| Compound | Space group | System | Functional | Remark | Result |
|---|---|---|---|---|---|
| ZrPdS4 | P2/m | - | r²SCAN+rVV10 | - | cell volume per atom 20.6 Å³ per atom |
| Cd2 Cl1 I3 | R-3m, no. 166 | (0001) plane strained biaxially by +1.6%, remaining dimensions unchanged | PBE+D3(BJ) | without LO-TO splitting | highest phonon wavenumber at q = 0 (without LO–TO splitting) 169 cm⁻¹ |